At the HISS level, Mo3Hg (Pm-3n) shows an electronic density of states near the Fermi level (within about 0.2 eV) of 0.338 states/eV per atom.
According to PET-OMAD-S+D3(BJ) (machine-learned potential), C₈H₆N₂O₂Se₄ (P1̄, triclinic) (+1.6% (100) biaxial strain) has an atomic volume of 11.9 Å³ per atom.
At the LDA level, C₄H₁₀Se (P1, triclinic) shows an average electron effective mass of 0.94 m₀.
According to r²SCAN, Ni₄SiGe₃ (Pm, monoclinic) (-1.5% (010) biaxial strain) has a unit-cell edge length a of 5.209 Å, a b of 3.458 Å, a c of 5.677 Å, a density ρ of 7.808 g/cm³, a mean NN distance of 2.301 Å and a shortest Si–neighbor distance in the first coordination shell of 2.251 Å.
According to WC, NbMoCr₂N₂ (P4mm, tetragonal) (-1% (001) biaxial strain) has an electronic density of states near the Fermi level (within about 0.2 eV) of 0.412 states/eV per atom.
At the r²SCAN level, Zr4Cd (C2/m) shows an atomic volume of 22.8 Å³ per atom.
According to PET-OMat-S (machine-learned potential), Pb5Se4Te (Immm) (remark: without LO-TO splitting) has a highest phonon wavenumber at q = 0 (without LO–TO splitting) of 136 cm^-1.
At the SevenNet-l3i5 (machine-learned potential) level, MgCuAgZn₆ (Cm, monoclinic) (-0.75% (010) biaxial strain) shows an atomic volume of 15.3 Å³ per atom.
According to GGA-PBEsol, PbMg₂Zn₂SeTe₄ (Cm, monoclinic) has an average electron effective mass of 0.22 m₀.
At the HSE level, Li₄B₄TeSSe₆ (P1, triclinic) shows a calculated lowest direct bandgap of 2.716 eV.
According to MS1, Mo₂NbGe₂ (P4/mbm, tetragonal) (remark: doubtful) has an electronic density of states near the Fermi level (within about 0.2 eV) of 0.813 states/eV per atom.
At the LDA level, UNiP₂ (P4/nmm, tetragonal) (+0.5% (001) biaxial strain) shows an electronic density of states near the Fermi level (within about 0.2 eV) of 1.356 states/eV per atom, a near-E_F spin polarization of 62.31 % and a maximum atom-resolved spin moment of 0.911 Bohr magnetons.